- RbNa2AgO2 [Pnnm]: HSE06 calculated band gap 3.18 eV
- rhombohedral Ca1 F1 H3 Y1 [R3m]: r2SCAN volume 12.6 Å³/atom